At the r²SCAN level, a Zn atom (bonded to 4 O at 1.94 to 1.98 Å) (the higher in coupling of 2 such) in amorphous oxide of In and Zn in the atomic ratio 1:5 (quenched structure 1, no defects) (remark: such values missed their lab check; a learned potential made the glass) shows a ⁶⁷Zn quadrupolar coupling constant C_Q of 11.6 MHz and a quadrupolar asymmetry parameter η_Q of 0.39.

At the LAK on r²SCAN geometries level, a Zn atom (neighbours O at 1.91, 2.09 and 2.09 Å; H at 1.60 Å; nearest metal Ga at 2.82 Å; 1.6 Å from the defect) at an O vacancy holding one H (charge -1; as H on metal; the missing O was bonded to 2 In and 1 Zn; nearest metals In at 1.8 Å, In at 1.8 Å, Zn at 2.0 Å, Ga at 3.0 Å and Ga at 3.4 Å) in a-InGaZnO4 obtained at a quenching rate of 3 K ps⁻¹ (remark: such values missed their lab check; a learned potential made the glass; metals trap two of the electrons, and in HSE06 such forms are almost never as stable as charge +1) shows a ⁶⁷Zn quadrupolar coupling constant C_Q of 27.4 MHz and a quadrupolar asymmetry parameter η_Q of 0.59.

At the LAK on r²SCAN geometries level, a Zn atom (bonded to 4 O at 1.90 to 2.04 Å) in amorphous oxide of Ga and Zn in the atomic ratio 1:5 (quenched structure 1, no defects) (remark: such values missed their lab check; a learned potential made the glass) shows a ⁶⁷Zn quadrupolar coupling constant C_Q of -19.2 MHz.

At the LAK on r²SCAN geometries level, a Zn atom (bonded to 5 O; 3.84 Å from the defect) at an O vacancy holding two H (charge +2; as one H on metal and a hydroxyl; the missing O was bonded to 2 Ga and 1 Zn; nearest metals Ga at 1.8 Å, Zn at 1.9 Å, Ga at 2.0 Å, Ga at 3.2 Å and Ga at 3.4 Å) in amorphous In-Ga-Zn oxide (In:Ga:Zn = 1:1:4) (remark: such values missed their lab check; a learned potential made the glass; the sign means little, as η is near 1) shows a ⁶⁷Zn quadrupolar coupling constant C_Q of -29.2 MHz.

According to LAK on r²SCAN geometries, a Zn atom (bonded to 4 O; 3.05 Å from the defect) at interstitial H (charge -1; as a hydroxyl; nearest metals Zn at 2.5 Å, Zn at 2.5 Å, Zn at 2.6 Å, Zn at 2.8 Å and Zn at 3.0 Å) in amorphous oxide with a metal composition of In:Ga:Zn = 1:3:6 (remark: such values missed their lab check; a learned potential made the glass; it may ionize in a larger cell; metals trap two of the electrons, and in HSE06 such forms are almost never as stable as charge +1) has a ⁶⁷Zn quadrupolar coupling constant C_Q of -22.9 MHz.

At the r²SCAN with semicore states level, a Zn atom (bonded to 4 O at 1.95 to 2.14 Å) in amorphous oxide with a metal composition of In:Ga:Zn = 2:1:1 (quenched structure 6, no defects) (remark: such values missed their lab check; a learned potential made the glass) shows a ⁶⁷Zn quadrupolar coupling constant C_Q of -14.2 MHz.

According to HSE06 on r²SCAN geometries, a Zn atom (neighbours O at 1.93, 2.01, 2.09 and 2.17 Å; nearest metal Zn at 2.92 Å; 2.03 Å from the defect) at an O vacancy (charge +2; the missing O was bonded to 1 In, 1 Ga and 2 Zn; nearest metals Zn at 2.0 Å, Zn at 2.3 Å, In at 2.6 Å, Ga at 2.9 Å and Ga at 3.2 Å) in amorphous oxide with a metal composition of In:Ga:Zn = 5:1:3 (remark: such values missed their lab check; a learned potential made the glass; includes a lasting rearrangement of the glass) has a ⁶⁷Zn quadrupolar coupling constant C_Q of 48.4 MHz and a quadrupolar asymmetry parameter η_Q of 0.49.

At the HSE06 on r²SCAN geometries level, a Zn atom (bonded to 5 O; 3.16 Å from the defect) at interstitial H (charge -1; as H on metal; nearest metals In at 1.8 Å, In at 2.1 Å, Zn at 2.5 Å, Ga at 2.5 Å and Zn at 3.2 Å) in amorphous oxide with a metal composition of In:Ga:Zn = 4:2:3 (remark: such values missed their lab check; a learned potential made the glass; usually not the lowest form at this charge) shows a ⁶⁷Zn quadrupolar coupling constant C_Q of -14.5 MHz.